Computed values

r2SCAN+rVV10 run on AuAsS in Pca21 finished: lattice thermal conductivity along a at 300 K by the Boltzmann equation in r2SCAN = 2.00 W/(m K), lattice thermal conductivity along b at 300 K by the Boltzmann equation in r2SCAN = 20.77 W/(m K), lattice thermal conductivity along c at 300 K by the Boltzmann equation in r2SCAN = 16.66 W/(m K), free path beyond which half of the heat is carried at 300 K by the Boltzmann equation in r2SCAN = 101.2 nm, mean lattice thermal conductivity with one isotope of each element at 300 K by the Boltzmann equation in r2SCAN = 13.16 W/(m K), share of the heat-carrying phonons' scattering that is by four-phonon collisions at 300 K by the Boltzmann equation in r2SCAN = 11.5 %
r2SCAN meta-GGA run on Pt2Sc2O7 in Fd-3m finished: lattice thermal conductivity along a at 300 K by the Boltzmann equation in r2SCAN = 16.65 W/(m K), lattice thermal conductivity along b at 300 K by the Boltzmann equation in r2SCAN = 16.65 W/(m K), lattice thermal conductivity along c at 300 K by the Boltzmann equation in r2SCAN = 16.65 W/(m K), free path beyond which half of the heat is carried at 300 K by the Boltzmann equation in r2SCAN = 186.6 nm, mean lattice thermal conductivity with one isotope of each element at 300 K by the Boltzmann equation in r2SCAN = 16.68 W/(m K), share of the heat-carrying phonons' scattering that is by four-phonon collisions at 300 K by the Boltzmann equation in r2SCAN = 5.0 %